First-principles data

When In2Al2SbTe3 in Imm2 is calculated with DFT (r2SCAN) (remark: doubtful: the cell and its end members may not have kept one structure), the energy of mixing from In4SbTe3 and Al4SbTe3 in the I4/mmm structure is 17.37 meV/atom.